Within LDA, Sc2GaAlO6 [P-6m2] (at 8 GPa) is found to have a volume change of -3.419 %. Within PBE, CdSnSSe [P4/mmm] (at 4 GPa) is found to have a volume change of -5.888 %. paraelectric lithium niobate [R-3c, rhombohedral] (at p = 3 GPa) was studied in PBEsol, where its volume change equals -1.861 %. lead tin hafnium oxide (PbSnHf2O6) [P4/mmm, tetragonal] (at p = 6 GPa) was studied in PBEsol, where its volume change equals -3.038 %. Within PBEsol, bismuth ferrite (BiFeO3) [R3m, rhombohedral] (at p = 8 GPa) is found to have a volume change of -6.269 %. Within PBEsol, Rb4PCl [P-6m2, hexagonal] (at p = 2 GPa) is found to have a volume change of -11.45 %. In2SbCl [R-3m, rhombohedral] (at p = 2 GPa) was studied in PBEsol, where its volume change equals -5.604 %. magnesium metagermanate (MgGeO3) [R32, rhombohedral] (at p = 8 GPa) was studied in PBE, where its volume change equals -4.165 %. Hf3BC2 [I4/mmm, tetragonal] (at p = 4 GPa) was studied in PBE, where its volume change equals -1.793 %. InBAsSb [R3m, rhombohedral] (at p = 3 GPa) was studied in PBEsol, where its volume change equals -4.178 %. lanthanum scandium iron oxide (La2ScFeO6) [P4/mmm, tetragonal] (at p = 3 GPa) was studied in PBE, where its volume change equals -1.761 %. Within PBEsol, SiSn [I-4m2, tetragonal] (at p = 3 GPa) is found to have a volume change of -3.639 %.